First-principles data

r2SCAN+rVV10 run on AgHP2O6 (C2/c) finished: H–O nearest-neighbor distance = 1.19 Å, P–O nearest-neighbor distance = 1.47 Å, Ag–O nearest-neighbor distance = 2.18 Å